Calculated properties

amorphous In2O3, H atom (neighbours In at 1.91 Å (which has 5 O), In at 2.08 Å (5 O); nearest O at 2.65 and 2.69 Å) at an O vacancy holding one H (charge +1; as H on metal; the missing O was bonded to 4 In; nearest metals In at 2.1 Å, In at 2.1 Å, In at 2.4 Å, In at 2.5 Å and In at 3.5 Å) | HSE06 on r²SCAN geometries (remark: such values missed their lab check, which had only other elements; a learned potential made the glass) | NQCC C_Q for ²H 0.033 MHz | asymmetry η_Q of the quadrupole coupling tensor 0.64
silicon-rich amorphous SiN:H containing 13 at.% hydrogen (modeled as Si52N56H16), reaction Si-H + HBr → Si-Br + H2 of one molecule with one Si-H bond, one site selected as typical, initial bond length 1.49 Å, attacked Si linked to 2 H and 2 N, leaving-group H to 1 Si | r²SCAN+rVV10 (remark: this method missed its lab check on reaction energies; the glass is a bond-switching model) | ΔG_rxn (25 °C, gas-phase byproduct, each gas at 1 bar) -0.40 eV | ΔG_rxn (400 °C, gas-phase byproduct, each gas at 1 bar) -0.30 eV | ΔG_rxn (900 °C, gas-phase byproduct, each gas at 1 bar) -0.20 eV
interstitial molecular N2 in amorphous In-Ga-Zn-O with In:Ga:Zn of 3:1:2, relative to N2 gas with E_F at the conduction band minimum, for a void-adjacent site whose q = 0 configuration is molecular N2 with neither N metal-bound | DD-PBE0 (remark: a learned potential made the glass; not checked against measurements; without dispersion; one site in one model) | energy required to form the defect in charge state 0 0.14 eV
amorphous In-Zn oxide (In:Zn = 5:1), O atom (bonded to 4 In; 2.78 Å from the defect) at an O vacancy (charge +2; the missing O was bonded to 4 In; nearest metals In at 2.1 Å, In at 2.4 Å, In at 2.6 Å, In at 3.1 Å and In at 3.1 Å) | HSE06 on r²SCAN geometries (remark: such values missed their lab check; a learned potential made the glass) | ¹⁷O NMR quadrupolar coupling parameter C_Q 3.35 MHz
a free-standing (01-11) film of 6 cation layers cut from hexagonal (P-3m1) La2O3, indexed on a 3.9 × 3.9 × 6.1 Å cell, 2×1 cell, with 3 × (O replaced by 2 F) on each face per 55 Å² cell | r²SCAN+rVV10 (remark: not checked against measurements) | effective coordination number in cation layer 1 from the surface, averaged over both faces 6.3 | effective coordination number in cation layer 2 from the surface, averaged over both faces 6.4 | effective coordination number in cation layer 3 from the surface, averaged over both faces 6.0
amorphous In-Zn oxide (In:Zn = 2:1), In atom (bonded to 5 O at 2.08 to 2.22 Å), defect-free, quenched sample 5 | r²SCAN (remark: such values missed their lab check, which had only other elements; a learned potential made the glass) | ¹¹⁵In nuclear quadrupole coupling constant (C_Q) 124 MHz | asymmetry η_Q of the quadrupole coupling tensor 0.61
GaMe3 adsorbed on GaN(10-10), with one OH on each top Ga and one H on each top N, molecular adsorption, coverage 1.01 nm⁻² | r²SCAN+rVV10 | net charge of the adsorbed species by Bader partitioning -0.05 e | E_vac(after adsorption) − E_vac(before adsorption) 0.48 eV
4H-silicon carbide, scandium-for-silicon substitution adjacent to a vacant carbon site (ScSi–VC), on a hexagonal C lattice site and a quasi-cubic Si lattice site, total spin moment 0 μB in the +1 charge state and 1 μB in the 0 charge state | r²SCAN (remark: from an extrapolated curve; such barriers missed their lab check, and real ones can be far lower) | classical barrier for electron capture at charge state +1 (configuration-coordinate diagram) 0.68 eV
dissociation of adsorbed SiH3CH3 into adsorbed CH3 and SiH3 on the Si-terminated (111) surface of C54 TiSi2 carrying 8.8 Si adatoms per nm², supercell area of 1.36 nm² | rev-vdW-DF2 | C-Si separation at the saddle point for the dissociating bond 2.24 angstrom | magnitude of the TS imaginary frequency with the slab atoms held fixed 292 1/cm | net Bader charge of the adsorbate at the transition state 0.01 e | ΔZPE‡ (forward) -0.04 eV
cubic diamond (carbon), substitutional magnesium atom adjacent to a substitutional sulfur atom (MgC–SC), charge -1, spin 1/2, about Cs symmetry, nucleus: S with 3 C at 1.71 to 1.84 Å and 1 Mg at 2.12 Å, part of the defect and with the most spin | PBEsol on HSE06 geometries (remark: this charge is never the stable one; probably depends on the cell's size; the sign means little, as η is near 1) | quadrupole coupling constant (QCC) eQV_zz/h for sulfur-33 -20.8 MHz
the reaction MoCl5(g) + 11/3 SiH3CH3(g) → MoSi2(s) + 5/3 SiCl3CH3(g) + 9/2 H2(g) + 2 CH4(g) | optB88-vdW//rev-vdW-DF2 (remark: this method missed its lab check, putting depositions too far uphill) | electronic contribution to the reaction energy -5.34 eV | reaction free energy at 200 °C with each gas at 1 bar -6.80 eV | reaction free energy at 300 °C with each gas at 1 bar -7.09 eV | reaction free energy at 400 °C with each gas at 1 bar -7.39 eV
zirconium nitride (ZrN) in Fm-3m, [111] compression with full transverse and shear relaxation | r²SCAN | lateral strain ε_lat parallel to [1-10] at 12% axial shortening 3.9 % | lateral strain ε_lat parallel to [1-10] at 14% axial shortening 4.7 % | lateral strain ε_lat parallel to [1-10] at 16% axial shortening 5.6 % | lateral strain ε_lat parallel to [1-10] at 18% axial shortening 6.5 % | lateral strain ε_lat parallel to [1-10] at 20% axial shortening 7.7 % | lateral strain ε_lat parallel to [1-10] at 22% axial shortening 8.9 %
Al7BN8 in Cm, vanadium-for-boron substitution, chemically ordered alloy | DD-RSH-CAM (remark: this method missed its lab check) | highest stable charge state 2 e | lowest stable charge state -1 e
gaseous PtI4, name: platinum tetraiodide | binary-encounter-Bethe (BEB) theory on G0W0 levels//ωB97X-D3(BJ) (remark: not checked against measurements) | electron-impact ionisation rate coefficient for Maxwellian electrons at kT = 2 eV 1.9e-15 m³/s | electron-impact ionisation rate coefficient for Maxwellian electrons at kT = 3 eV 1.2e-14 m³/s | electron-impact ionisation rate coefficient for Maxwellian electrons at kT = 5 eV 6.5e-14 m³/s | electron-impact ionisation rate coefficient for Maxwellian electrons at kT = 10 eV 2.7e-13 m³/s
monoclinic (P21/c) HfO2 with La on 9.38% of the cation sites and V on 9.38% of the cation sites, stress-free, one quasi-random Hf26La3V3O64 cell | r²SCAN+rVV10 | La effective coordination number 6.4 | mean interatomic distance from La to its bonded neighbors 2.349 angstrom | Hf effective coordination number 6.4 | mean interatomic distance from Hf to its bonded neighbors 2.120 angstrom | V effective coordination number 4.4 | mean interatomic distance from V to its bonded neighbors 1.813 angstrom
Rh2Si in Pnma, Co2Si-type structure, axes b < a < c, in tension along [010], other stresses relaxed | r²SCAN (remark: past the first instability in r2SCAN) | lateral strain in the [100] direction at 12.5% elongation -4.0 % | lateral strain in the [100] direction at 15% elongation -4.3 % | lateral strain in the [100] direction at 17.5% elongation -4.8 % | lateral strain in the [100] direction at 18.2% elongation -4.9 % | lateral strain in the [100] direction at 18.8% elongation -4.9 % | lateral strain in the [100] direction at 19.4% elongation -5.0 %